[r²SCAN] Ba8NiAgAu2 (space group P2/m): Ba 5p electron count per atom (filled states) = 6.0, occupied Ba 5p band centre relative to EF = -14.57 eV, Ni 3d electron count per atom (filled states) = 9.2, occupied Ni 3d band centre relative to EF = -1.46 eV, Ag 4d electron count per atom (filled states) = 9.9, occupied Ag 4d band centre relative to EF = -5.23 eV
[r²SCAN] La2Au2In3 (space group C2/m): In 5s electron count per atom (filled states) = 1.2, occupied In 5s band centre relative to EF = -5.68 eV, In 5p electron count per atom (filled states) = 2.2, occupied In 5p band centre relative to EF = -2.67 eV
[r²SCAN] HfGeO4 (space group I41/a): Hf 5d electron count per atom (filled states) = 1.6, occupied Hf 5d band center relative to the valence band maximum = -3.45 eV, Ge 4s electron count per atom (filled states) = 0.5, occupied Ge 4s band center relative to the valence band maximum = -7.21 eV, Ge 4p electron count per atom (filled states) = 0.9, occupied Ge 4p band center relative to the valence band maximum = -4.36 eV
[r²SCAN] Hf3Ti3NiSb2 (space group P-62m): Hf 5d electron count per atom (filled states) = 3.2, occupied Hf 5d band centre relative to EF = -2.17 eV, Ti 3d electron count per atom (filled states) = 3.0, occupied Ti 3d band centre relative to EF = -1.49 eV, Ni 3d electron count per atom (filled states) = 8.7, occupied Ni 3d band centre relative to EF = -2.96 eV
[r²SCAN+rVV10] CsHg3Cl7 (space group C2/m): Cs 5p electron count per atom (filled states) = 6.0, occupied Cs 5p band center relative to the valence band maximum = -6.14 eV, Hg 5d electron count per atom (filled states) = 9.9, occupied Hg 5d band center relative to the valence band maximum = -5.42 eV, Cl 3p electron count per atom (filled states) = 5.6, occupied Cl 3p band center relative to the valence band maximum = -1.66 eV
[r²SCAN] Nd5Fe2B6 (space group R-3m): Nd 5d electron count per atom (filled states) = 2.3, occupied Nd 5d band centre relative to EF = -1.66 eV, Fe 3d electron count per atom (filled states) = 6.7, occupied Fe 3d band centre relative to EF = -2.17 eV, B 2p electron count per atom (filled states) = 2.4, occupied B 2p band centre relative to EF = -4.31 eV
[r²SCAN] La5Mg4Ga4 (space group I4/m): La 5d electron count per atom (filled states) = 2.2, occupied La 5d band centre relative to EF = -1.39 eV, La 4f electron count per atom (filled states) = 0.1, occupied La 4f band centre relative to EF = -0.88 eV, Ga 4s electron count per atom (filled states) = 1.3, occupied Ga 4s band centre relative to EF = -6.02 eV
[r²SCAN] L21 Co2NbSn: Co 3d electron count per atom (filled states) = 7.9, occupied Co 3d band centre relative to EF = -2.97 eV, Nb 4d electron count per atom (filled states) = 4.5, occupied Nb 4d band centre relative to EF = -3.41 eV, Sn 5s electron count per atom (filled states) = 1.3, occupied Sn 5s band centre relative to EF = -9.68 eV
[r²SCAN] Cs2Li2TiO4 (space group P-1): Cs 5p electron count per atom (filled states) = 5.9, occupied Cs 5p band center relative to the valence band maximum = -7.19 eV, Ti 3d electron count per atom (filled states) = 2.2, occupied Ti 3d band center relative to the valence band maximum = -1.88 eV, O 2p electron count per atom (filled states) = 5.2, occupied O 2p band center relative to the valence band maximum = -1.25 eV
[r²SCAN] Pb2MgNpO8 (space group Cmmm): Np 5f electron count per atom (filled states) = 3.6, occupied Np 5f band center relative to the valence band maximum = -1.63 eV, O 2p electron count per atom (filled states) = 4.8, occupied O 2p band center relative to the valence band maximum = -2.45 eV
[r²SCAN] TaW (space group Cm): Ta 5d electron count per atom (filled states) = 4.0, occupied Ta 5d band centre relative to EF = -2.07 eV, W 5d electron count per atom (filled states) = 5.0, occupied W 5d band centre relative to EF = -2.21 eV
[r²SCAN] Ba3Ag3Ga8 (space group Immm): Ga 4p electron count per atom (filled states) = 2.4, occupied Ga 4p band centre relative to EF = -2.63 eV
[r²SCAN] InHfNbO6 (space group P-31c): In 5s electron count per atom (filled states) = 0.5, occupied In 5s band center relative to the valence band maximum = -4.95 eV, In 5p electron count per atom (filled states) = 0.7, occupied In 5p band center relative to the valence band maximum = -3.44 eV, Hf 5d electron count per atom (filled states) = 1.7, occupied Hf 5d band center relative to the valence band maximum = -2.97 eV
[r²SCAN] Hf6MnPt2 (space group Amm2): Hf 5d electron count per atom (filled states) = 3.0, occupied Hf 5d band centre relative to EF = -2.06 eV, Mn 3d electron count per atom (filled states) = 6.0, occupied Mn 3d band centre relative to EF = -1.69 eV, Pt 5d electron count per atom (filled states) = 8.8, occupied Pt 5d band centre relative to EF = -4.07 eV
[r²SCAN] Ti5CoSn3 (space group P6_3/mcm): Sn 5p electron count per atom (filled states) = 3.2, occupied Sn 5p band centre relative to EF = -2.95 eV
[r²SCAN] Y3Ni2Ir7 (space group R-3m): Y 4d electron count per atom (filled states) = 2.1, occupied Y 4d band centre relative to EF = -2.93 eV, Ni 3d electron count per atom (filled states) = 8.8, occupied Ni 3d band centre relative to EF = -1.93 eV, Ir 5d electron count per atom (filled states) = 8.0, occupied Ir 5d band centre relative to EF = -3.17 eV
[r²SCAN+rVV10] Cs2SeI (space group I4/mmm): Cs 5p electron count per atom (filled states) = 6.0, occupied Cs 5p band center relative to the valence band maximum = -8.73 eV, Se 4p electron count per atom (filled states) = 4.8, occupied Se 4p band center relative to the valence band maximum = -1.60 eV, I 5p electron count per atom (filled states) = 5.7, occupied I 5p band center relative to the valence band maximum = -2.13 eV
[r²SCAN+U] AgNi2O4 (space group R-3m): Ag 4d electron count per atom (filled states) = 9.5, occupied Ag 4d band centre relative to EF = -3.07 eV, Ni 3d electron count per atom (filled states) = 8.1, occupied Ni 3d band centre relative to EF = -3.75 eV, O 2p electron count per atom (filled states) = 5.0, occupied O 2p band centre relative to EF = -4.05 eV
[r²SCAN] Ba2Cu2CoO2S2 (space group I4/mmm): Ba 5p electron count per atom (filled states) = 5.9, occupied Ba 5p band center relative to the valence band maximum = -12.65 eV, Cu 3d electron count per atom (filled states) = 9.8, occupied Cu 3d band center relative to the valence band maximum = -2.02 eV, Co 3d electron count per atom (filled states) = 7.2, occupied Co 3d band center relative to the valence band maximum = -2.97 eV
[r²SCAN+rVV10] C13H9AlBCl6N (space group P-1): N 2p electron count per atom (filled states) = 3.5, occupied N 2p band center relative to the valence band maximum = -6.78 eV, H 1s electron count per atom (filled states) = 0.7, occupied H 1s band center relative to the valence band maximum = -5.78 eV, Al 3p electron count per atom (filled states) = 0.8, occupied Al 3p band center relative to the valence band maximum = -3.12 eV
[r²SCAN] Ba2LaAg5O6 (space group C2/m): Ag 4d electron count per atom (filled states) = 9.8, occupied Ag 4d band center relative to the valence band maximum = -3.06 eV, Ba 5p electron count per atom (filled states) = 5.9, occupied Ba 5p band center relative to the valence band maximum = -11.23 eV, La 5d electron count per atom (filled states) = 1.3, occupied La 5d band center relative to the valence band maximum = -2.45 eV
[r²SCAN] KAgB2Cl8 (space group R-3): K 3p electron count per atom (filled states) = 6.0, occupied K 3p band center relative to the valence band maximum = -12.18 eV, Ag 4d electron count per atom (filled states) = 9.9, occupied Ag 4d band center relative to the valence band maximum = -1.41 eV, B 2p electron count per atom (filled states) = 2.1, Cl 3p electron count per atom (filled states) = 5.3
[r²SCAN+rVV10] C16H17NO2S (space group P-1): N 2p electron count per atom (filled states) = 3.9, occupied N 2p band center relative to the valence band maximum = -4.57 eV, S 3p electron count per atom (filled states) = 1.5, occupied S 3p band center relative to the valence band maximum = -7.08 eV
[r²SCAN+U] Na2Cu(CO3)(SO4) (space group P2_1/m): O 2p electron count per atom (filled states) = 4.9, occupied O 2p band center relative to the valence band maximum = -3.53 eV